Calculated properties

compound, space group, system, theory, fundamental gap from Hubbard-corrected PBEsol (PBEsol+U+V) [eV]
Ti6Ga2O, No. 225, element: Ti, PBEsol+U+V (U and V by linear response), 0.00